{"formula": "amorphous SiO2 with 4.1 OH/nm²", "case": "band of the C-C stretch of CH3 bonded to C (mixed with the C-C stretch of CH2 bonded to C and Si; one mode per cell) at the reacting site before the step O-H* + O-Si(nPr)Cl2* → (O)2Si(nPr)Cl* + HCl (earlier: Si(nPr)Cl3 binds at O-H and loses Cl as HCl), slab model with a cell area of 1.5 nm²", "xc": "rev-vdW-DF2", "remark": "not checked against measurements; one small patch, and a learned potential made the glass", "IR band intensity per simulation cell (electric field along the surface normal) [km/mol]": 0.5}
{"formula": "otherwise H-covered Si(110)", "case": "band of the antisymmetric deformation of CH3 bonded to Si (mixed with the antisymmetric deformation of CH3 bonded to Ga; 2 modes per cell) at the reacting site after the step Ga(CH3)3(g) → Ga(CH3)2* + CH3* (at two bonded surface atoms (bare Si and bare Si)), 1.3 nm² cell", "xc": "rev-vdW-DF2", "remark": "not checked against measurements; the product may have lower forms", "IR band intensity per simulation cell (electric field along the surface normal) [km/mol]": 1.9}